Computed values

Within HSE06, self-trapped holes (peroxide, charge state +2) in amorphous In-Zn-O (In:Zn = 1:3) (on atoms within a few Å of an O site at the top of the valence band, originally bonded to Zn at 1.93 Å, Zn at 2.03 Å, In at 2.09 Å, Fermi level at the conduction band minimum, against the perfect film) (remark: a learned potential made the glass; not checked against measurements, and a related check on crystals missed; one site in one model) is found to have a ΔEf (charge +2) of 1.59 eV.

one Rh atom on free-standing pristine graphene, at 6% biaxial tension was studied in RPBE on r2SCAN+rVV10 geometries (remark: not checked against measurements), where its penetration barrier through the sheet from the landing site equals 4.47 eV.

Within r2SCAN ΔSCF on r2SCAN+rVV10 geometries, a surface Ga atom (bonded to 3 N, and to O of the adsorbate; level with the adsorbate-free surface's top heavy atom) beside intact adsorbed acetic acid on bare GaN(10-10) (coverage 1.01 per nm²) (remark: its lab check passed, but had no case like this; its calibration, in a metal, may not carry over; at best metastable, as a reacted form is lower) is found to have a BE(Ga 2p3/2) relative to E_vac of the surface prior to adsorption (single-line experimental calibration) of 1121.90 eV.

the gas-phase reaction Hf(CH3O)(MeCp)2(CH3) + SiH3OH → Hf(OSiH3)(CH3O)(MeCp)(CH3) + MeCpH (second reactant: a molecular model of a lone silanol, in its smallest model; surface modeled: silica; MeCpH: 1-methylcyclopentadiene) was studied in ωB97X-D3(BJ), where its Hf–C interatomic distance for the bond that reacts in the first reactant equals 2.50 angstrom, its Mayer bond order of the reacting Hf-C bond in the first reactant equals 1.63, its first reactant's Hirshfeld charge on hafnium equals 0.56 e, its separation between the H and O atoms of the second reactant's reacting bond equals 0.96 angstrom and its Mayer bond order of the reacting H-O bond in the second reactant equals 0.94.

the gas-phase reaction Al(C2H5)2(acac) → AlH(C2H5)(acac) + C2H4 (acac: acetylacetonate) was studied in optB88-vdW//PBE0-D3(BJ) (remark: the same calculation in ωB97M-V missed its lab check on main-group barriers), where its ΔH‡_298 (single step) equals 202.3 kJ mol⁻¹.

Within PBE0-D3(BJ)//ωB97X-D3(BJ), the gas-phase reaction e + GaF2(OH) → GaF(OH) + F⁺ + 2e (remark: not checked against measurements) is found to have a reaction threshold energy from thermochemistry at 0 K of 22.48 eV.

Within r2SCAN+rVV10, the reaction N-H* + Ta(NMe2)5 → N-Ta(NMe2)4* + HNMe2 (Ta(NMe2)5 = pentakis(dimethylamido)tantalum) on amorphous Si3N4 with 4.3 NH2 and 4.3 NH per 100 Å² of surface (1.16 nm² cell) (remark: one patch of a glass that a learned potential made; the slab has a lower form) is found to have a partial charge of the reacting H atom at the transition state from Bader analysis of 0.47 e and a partial charge of the reacting Ta atom at the transition state from Bader analysis of 2.69 e.

Within ωB97M-V/SMD//B3LYP-D4, the reaction of the HF2⁻ anion with SiF3–SnH3 (model compound for SiGeSn) that cleaves the Si–Sn linkage in water (3 further explicit waters, etchant at 1 mol/L, associative path) (remark: this method missed its lab check; no saddle was found, so a constrained structure stands in for it) is found to have a Gibbs free energy of the first transition state (Si-F bond formation) relative to the separated reactants at 25 °C of 24.8 kJ mol⁻¹.